- PdAu6Cu (P4/mmm), neutral Cu interstitial, 32-atom cell, from the pure elements: MACE-MPA-0 (machine-learned potential) defect formation energy 1.97 eV
- Cu4TlS3 (P4/mmm), neutral Cu interstitial, 32-atom cell, from the pure elements: OFR2 (remark: doubtful: it includes the strain energy of another functional's geometry) defect formation energy 0.48 eV
- Pd5 Te1 Y1 (P4/mmm, tetragonal), point defect Y_i^×, 28-atom supercell, elemental reference states: SevenNet-l3i5 (machine-learned potential) defect formation energy -1.04 eV
- Al10 Ba7 (R-3m, rhombohedral), point defect V_Ba^× (13-fold site), barium-rich, 34 atoms/cell: r2SCAN+rVV10 defect formation energy 2.06 eV
- Al1 As4 Ga6 Sb3 (P1, triclinic), point defect Ga_Sb^× (site 3 of 3), 28-atom supercell, elemental reference states: r2SCAN (remark: doubtful) defect formation energy 1.39 eV
- As4 Au1 La2 Ni3 (P-4m2, tetragonal), point defect V_As^× (site 3 of 3), 40-atom supercell, elemental reference states: OFR2 (remark: doubtful: it includes the strain energy of another functional's geometry) defect formation energy 1.18 eV
- La2GaAl7 (P-4m2), neutral La vacancy, 30-atom cell, from the pure elements: PET-MAD-S 1.6 (machine-learned potential) defect formation energy 3.74 eV
- Pd2OCl2 (I41/amd), neutral Cl vacancy, 30-atom cell, from the pure elements: HSE06 (remark: doubtful: it includes the strain energy of another functional's geometry) defect formation energy 2.52 eV
- Ta4NbMoC3 (P3m1), neutral Mo vacancy, 36-atom cell, from the pure elements: PBEsol defect formation energy 4.13 eV
- Ca1 Cu2 Ge1 (P6_3/mmc, hexagonal), point defect B_i^×, 32-atom supercell, elemental reference states: PBEsol defect formation energy 1.47 eV
- Cu2 Ga2 Ni1 Pd1 Zr2 (P-4m2, tetragonal), point defect Ni_Ga^×, 32-atom supercell, elemental reference states: r2SCAN defect formation energy 1.25 eV
- Ca2PtNiN (P4/mmm), neutral Ni vacancy, 30-atom cell, from the pure elements: r2SCAN (remark: doubtful) defect formation energy 1.59 eV
- Ag2 Al1 S4 Sb1 (P1, triclinic), point defect V_Sb^×, 32-atom supercell, elemental reference states: r2SCAN (remark: doubtful: it includes the strain energy of another functional's geometry) defect formation energy 2.15 eV
- SrAl2As2 (R-3m), neutral Al vacancy, 35-atom cell, from the pure elements: PET-MAD-S 1.6 (machine-learned potential) defect formation energy 2.25 eV
- Au3 Bi1 Pd12 (P4/mmm, tetragonal), point defect V_Au^× (site 1 of 2), 32-atom supercell, elemental reference states: PET-OMAD-S (machine-learned potential) defect formation energy 1.78 eV
- Ca1 In6 Sn1 (P4/mmm, tetragonal), point defect V_Ca^×, 32-atom supercell, elemental reference states: r2SCAN+SOC (remark: doubtful: it includes the strain energy of another functional's geometry) defect formation energy 1.82 eV